Q: What does r2SCAN give for BiTiNbO₆ (P1)?
A: The C44 is 77.7 GPa, the C55 is 60.7 GPa, the C66 is 72.6 GPa, the C14 is 4.0 GPa, the C15 is -11.5 GPa and the C16 is 20.4 GPa.